DFT results

Calculations on interstitial H near the Al2O3/Al0.25Ga0.75N(0001) interface (2.1 Å into the amorphous Al2O3 from interface 2, the N face, (000-1), of Al0.25Ga0.75N against Al2O3, bonded to 1 O at charge +1, bonded to 2 Al at charge -1) with HISS (remark: one site in one model; its depth differs with its charge; the same calculation in HSE06 missed its lab check) yield an effective U for charge state 0 of -3.10 eV. With HSE06, we obtain for V_Ga near the interface of SiO2 on the polar faces of GaN (5.9 Å into the GaN from interface 1, the Ga face, (0001), of GaN against SiO2, at a site bonded to 4 N) (remark: one site in one model; the defect moves or rebonds away from this site; not converged with the cell's size; an unsure charge correction; a broken-symmetry spin state; this method missed its lab check) an effective U for charge state +2 of 0.16 eV.